{"formula": "wurtzite ZnO", "sg": "P63mc", "case": "N on O's site next to Sn on Zn's site, charge +1", "xc": "r²SCAN", "remark": "such values missed their lab check, which had only other elements", "initial-state Zn 2p core-level binding-energy shift relative to the perfect crystal, averaged over 3 atoms 2.5 Å from the defect center [eV]": 0.36, "Zn 2p binding energy shift relative to defect-free bulk in the initial-state approximation (single atom 3.1 Å from the defect centre) [eV]": 0.62, "initial-state Zn 2p core-level binding-energy shift relative to the perfect crystal, averaged over 4 atoms 3.5 Å from the defect center [eV]": 0.64}